Computed values

monoclinic ordered MgTe0.5S0.5 in Pm by PET-OMat-S (machine-learned potential) => energy of mixing from MgS and MgTe in the R3m structure 32.78 meV/atom
Mg6Te5S in Pm by PBEsol+D3 (remark: doubtful: it includes the strain energy of another functional's geometry) => energy of mixing from MgS and MgTe in the R3m structure 21.01 meV/atom